Calculated properties

According to PBEsol+D3(BJ), Pb_Al (site 3 of 4) in Ga2Al4P5As (Cm) (on 1 of 12 sublattice sites) (remark: doubtful: it includes the strain energy of another functional's geometry) has a ΔE_sub of 2.42 eV.

According to DFT-PBEsol, Sc substituting for Ta in Ti2TaRu4Al (R3m) (1 in 4) has a ΔE_sub of 0.08 eV.

According to DFT-PBEsol, B substituting for S in TiS (P63/mmc) (1 in 18) has a ΔE_sub of 3.01 eV.

According to DFT-HSE06, Se_Sb (site 3 of 4) in InAl5As2Sb4 (P3m1) (on 1 of 12 sublattice sites) (remark: doubtful: it includes the strain energy of another functional's geometry) has a ΔE_sub of 0.05 eV.